Ba2Ru3O8 [C2/m], -1.2% biaxial strain in the (001) plane by MACE-MPA-0 (machine-learned potential) -> energy relative to the unstrained cell 1.090 meV/atom, mean in-plane stress, positive in tension -0.933 GPa
Sn7S6Se [R-3], ε_biax = +0.75% in the (11-20) plane by DFT-r2SCAN -> energy relative to the unstrained cell 0.738 meV/atom, mean in-plane stress, positive in tension 0.660 GPa
CdHg3S4 [P-43m], +1.5% biaxial strain in the (110) plane by DFT-r2SCAN -> energy relative to the unstrained cell 2.874 meV/atom, mean in-plane stress, positive in tension 1.248 GPa
PtSn4-type IrSn4, under uniaxial strain of +2% in the [001] direction, other dimensions fixed by PET-OMat-S (machine-learned potential) -> energy relative to the unstrained cell 3.354 meV/atom, uniaxial stress, positive in tension 2.136 GPa
HfZr2S5Te [P1], +2% biaxial (001) strain at constant perpendicular cell length by CHGNet 0.3.0+D3(BJ) (machine-learned potential) -> energy relative to the unstrained cell 4.517 meV/atom, mean in-plane stress, positive in tension 1.435 GPa
Cs4CrGeBr12 [R-3m], -1.5% uniaxial strain along [0001] by CHGNet 0.3.0 (machine-learned potential) -> energy relative to the unstrained cell 0.312 meV/atom, uniaxial stress, positive in tension -0.180 GPa
Sn4Ge5Si5 [R3m], ε_biax = +1% in the (0001) plane by DFT-r2SCAN -> energy relative to the unstrained cell 2.184 meV/atom, mean in-plane stress, positive in tension 1.492 GPa
SrGe2I6 [C2/m], ε_biax = +2% in the (001) plane by r2SCAN+rVV10 -> energy relative to the unstrained cell 2.211 meV/atom, mean in-plane stress, positive in tension 0.480 GPa
Mn3AlB4 [Pmmm], ε_biax = -1% in the (001) plane by DFT-PBEsol -> energy relative to the unstrained cell 3.029 meV/atom, mean in-plane stress, positive in tension -5.804 GPa
TiMoSe2Te2 [P3m1], ε_biax = +0.8% in the (0001) plane by r2SCAN+rVV10 -> energy relative to the unstrained cell 1.353 meV/atom, mean in-plane stress, positive in tension 1.255 GPa
WAu3 [Pmmn], +1.5% [010] uniaxial strain by EAM (force field) -> energy relative to the unstrained cell 0.974 meV/atom, uniaxial stress, positive in tension 1.149 GPa
ZnHg4Se2Te3 [I-4m2], ε_biax = +1% in the (001) plane by Stillinger-Weber (force field) -> energy relative to the unstrained cell 1.078 meV/atom, mean in-plane stress, positive in tension 0.569 GPa
SeS [P1], +3% biaxial (001) strain at constant perpendicular cell length by PET-MAD-S 1.6+D3(BJ) (machine-learned potential) (remark: doubtful: it relaxed to a cell whose proportions differ from the given one's by over 8%) -> energy relative to the unstrained cell 2.070 meV/atom, mean in-plane stress, positive in tension 0.374 GPa
Ba3SrNi4O8 [Imm2], -1% [001] uniaxial strain by DFT-r2SCAN -> energy relative to the unstrained cell 0.697 meV/atom, uniaxial stress, positive in tension -1.330 GPa
CdHg4SeTe4 [Imm2], ε_biax = -1% in the (001) plane by MACE-MPA-0 (machine-learned potential) -> energy relative to the unstrained cell 0.829 meV/atom, mean in-plane stress, positive in tension -0.373 GPa
NaYCo4O8 [F-43m], ε_biax = -2% in the (001) plane by PET-OMat-S (machine-learned potential) -> energy relative to the unstrained cell 2.727 meV/atom, mean in-plane stress, positive in tension -2.413 GPa
Ca4TiN4 [P-1], -3% uniaxial strain along [001], other dimensions held by MACE-MPA-0 (machine-learned potential) -> energy relative to the unstrained cell 4.940 meV/atom, uniaxial stress, positive in tension -3.359 GPa
CaCu3O4 [Cmmm], under uniaxial strain of -1.5% in the [010] direction, other dimensions fixed by MACE-MPA-0 (machine-learned potential) -> energy relative to the unstrained cell 2.912 meV/atom, uniaxial stress, positive in tension -5.119 GPa
Ba2ZnF6 [I4/mmm], ε_biax = -3% in the (110) plane by DFT-PBEsol -> energy relative to the unstrained cell 8.133 meV/atom, mean in-plane stress, positive in tension -2.669 GPa
Ge2S3H2 [R-3], ε_biax = -1.5% in the (0001) plane by r2SCAN+D3(BJ) -> energy relative to the unstrained cell 0.710 meV/atom, mean in-plane stress, positive in tension -0.299 GPa
delafossite PdCoO2 [R-3m], strained +2.4% in shear between [1-100] and [0001] by MACE-MPA-0 (machine-learned potential) -> energy relative to the unstrained cell 0.349 meV/atom, shear stress 0.430 GPa
Sn5Ge10Pb [P3m1], +2% biaxial (0001) strain at constant perpendicular cell length by DFT-PBEsol (remark: doubtful) -> energy relative to the unstrained cell 8.050 meV/atom
H-type La2Si2O7, under uniaxial strain of +1.6% in the [010] direction, other dimensions fixed by MACE-MPA-0 (machine-learned potential) -> energy relative to the unstrained cell 1.751 meV/atom, uniaxial stress, positive in tension 2.510 GPa
CaPdPO6 [P312], -3.6% biaxial strain in the (0001) plane by DFT-r2SCAN -> energy relative to the unstrained cell 35.38 meV/atom, mean in-plane stress, positive in tension -14.20 GPa
SnSc6Te10 [R-3m], -1.5% biaxial strain in the (0001) plane by PET-OMAD-S+D3(BJ) (machine-learned potential) -> energy relative to the unstrained cell 3.158 meV/atom, mean in-plane stress, positive in tension -1.256 GPa
IrCu11 [P-62m], +3% biaxial (11-20) strain at constant perpendicular cell length by DFT-r2SCAN (remark: doubtful) -> energy relative to the unstrained cell 21.94 meV/atom
Sr2Fe2O5 [Pbcm], -0.8% uniaxial strain along [010] by SevenNet-0 (machine-learned potential) -> energy relative to the unstrained cell 0.306 meV/atom, uniaxial stress, positive in tension -0.837 GPa
B8 MgTe, -1% [1-100] uniaxial strain by MACE-MPA-0+D3(BJ) (machine-learned potential) -> energy relative to the unstrained cell 0.521 meV/atom, uniaxial stress, positive in tension -0.660 GPa
Ge2SnSiO8 [Pmmm], +1% [001] uniaxial strain by MACE-MPA-0 (machine-learned potential) -> energy relative to the unstrained cell 1.128 meV/atom, uniaxial stress, positive in tension 3.552 GPa
In6P3AsSb2 [P3m1], +2% [0001] uniaxial strain by DFT-PBEsol -> energy relative to the unstrained cell 3.129 meV/atom, uniaxial stress, positive in tension 1.758 GPa
ramsdellite-type TiO2, +1.2% [001] uniaxial strain by DFT-PBEsol -> energy relative to the unstrained cell 0.355 meV/atom, uniaxial stress, positive in tension 0.846 GPa
Pb2MgSe3 [Immm], ε_biax = +3% in the (001) plane by MACE-MPA-0 (machine-learned potential) -> energy relative to the unstrained cell 11.34 meV/atom, mean in-plane stress, positive in tension 2.163 GPa